{"formula": "strontium–bismuth neutral-atom pair in isolation", "case": "lowest electronic state found, head-on collision, vs. center-of-mass energy", "xc": "scalar-relativistic LDA", "remark": "not checked against measurements; lacks spin-orbit coupling, which matters here", "classical turning point at 1 eV [Å]": 2.282, "classical turning point at 3 eV [Å]": 2.129, "classical turning point at 10 eV [Å]": 1.877, "classical turning point at 30 eV [Å]": 1.594, "classical turning point at 100 eV [Å]": 1.271}
{"formula": "zinc–rhenium neutral-atom pair in isolation", "case": "lowest electronic state found, head-on collision, vs. center-of-mass energy", "xc": "scalar-relativistic PBE0", "remark": "not checked against measurements; lacks spin-orbit coupling, which matters here", "classical turning point at 1 eV [Å]": 2.169, "classical turning point at 3 eV [Å]": 1.936, "classical turning point at 10 eV [Å]": 1.651, "classical turning point at 30 eV [Å]": 1.387, "classical turning point at 100 eV [Å]": 1.107}
{"formula": "palladium–tungsten neutral-atom pair in isolation", "case": "lowest electronic state found, head-on collision, vs. center-of-mass energy", "xc": "scalar-relativistic PBE0", "remark": "not checked against measurements", "classical turning point at 300 eV [Å]": 0.953, "classical turning point at 1000 eV [Å]": 0.725, "classical turning point at 3000 eV [Å]": 0.534}
{"formula": "argon–selenium neutral-atom pair in isolation", "case": "lowest electronic state found, head-on collision, vs. center-of-mass energy", "xc": "scalar-relativistic LDA", "remark": "not checked against measurements", "classical turning point at 1 eV [Å]": 2.051, "classical turning point at 3 eV [Å]": 1.805, "classical turning point at 10 eV [Å]": 1.547, "classical turning point at 30 eV [Å]": 1.304, "classical turning point at 100 eV [Å]": 1.027, "classical turning point at 300 eV [Å]": 0.762}
{"formula": "an isolated pair of neutral Sc and Lu atoms", "case": "lowest electronic state found, head-on collision, by centre-of-mass energy", "xc": "scalar-relativistic CCSD(T)", "remark": "not checked against measurements", "classical turning point at 1000 eV [Å]": 0.606}
{"formula": "helium–cadmium neutral-atom pair in isolation", "case": "lowest electronic state found, head-on collision, vs. center-of-mass energy", "xc": "scalar-relativistic MP2", "remark": "not checked against measurements", "classical turning point at 1000 eV [Å]": 0.2785, "classical turning point at 3000 eV [Å]": 0.157}
{"formula": "palladium–lutetium neutral-atom pair in isolation", "case": "lowest electronic state found, head-on collision, vs. center-of-mass energy", "xc": "scalar-relativistic MP2", "remark": "not checked against measurements", "classical turning point at 1 eV [Å]": 1.759, "classical turning point at 3 eV [Å]": 1.698, "classical turning point at 10 eV [Å]": 1.568, "classical turning point at 30 eV [Å]": 1.389, "classical turning point at 100 eV [Å]": 1.154, "classical turning point at 300 eV [Å]": 0.938}
{"formula": "strontium–thallium neutral-atom pair in isolation", "case": "lowest electronic state found, head-on collision, vs. center-of-mass energy", "xc": "scalar-relativistic CCSD(T)", "remark": "not checked against measurements; lacks spin-orbit coupling, which matters here", "classical turning point at 1 eV [Å]": 2.595, "classical turning point at 3 eV [Å]": 2.282, "classical turning point at 10 eV [Å]": 1.920, "classical turning point at 30 eV [Å]": 1.587, "classical turning point at 100 eV [Å]": 1.249}
{"formula": "an isolated pair of neutral F and Se atoms", "case": "lowest electronic state found, head-on collision, by centre-of-mass energy", "xc": "scalar-relativistic LDA", "remark": "not checked against measurements", "classical turning point at 1 eV [Å]": 1.315, "classical turning point at 3 eV [Å]": 1.272, "classical turning point at 10 eV [Å]": 1.174, "classical turning point at 30 eV [Å]": 1.031, "classical turning point at 100 eV [Å]": 0.836, "classical turning point at 300 eV [Å]": 0.633}
{"formula": "an isolated pair of neutral Xe and W atoms", "case": "lowest electronic state found, head-on collision, by centre-of-mass energy", "xc": "scalar-relativistic CCSD(T)", "remark": "not checked against measurements", "classical turning point at 300 eV [Å]": 1.017, "classical turning point at 1000 eV [Å]": 0.756}
{"formula": "an isolated pair of neutral Ca and Ba atoms", "case": "lowest electronic state found, head-on collision, by centre-of-mass energy", "xc": "scalar-relativistic ωB97M-V", "remark": "not checked against measurements", "classical turning point at 1 eV [Å]": 3.236, "classical turning point at 3 eV [Å]": 2.360, "classical turning point at 10 eV [Å]": 1.904, "classical turning point at 30 eV [Å]": 1.545, "classical turning point at 100 eV [Å]": 1.174, "classical turning point at 300 eV [Å]": 0.879}
{"formula": "oxygen–magnesium neutral-atom pair in isolation", "case": "lowest electronic state found, head-on collision, vs. center-of-mass energy", "xc": "scalar-relativistic LDA", "remark": "not checked against measurements", "classical turning point at 1 eV [Å]": 1.307, "classical turning point at 3 eV [Å]": 1.254, "classical turning point at 10 eV [Å]": 1.132, "classical turning point at 30 eV [Å]": 0.943, "classical turning point at 100 eV [Å]": 0.668, "classical turning point at 300 eV [Å]": 0.4742}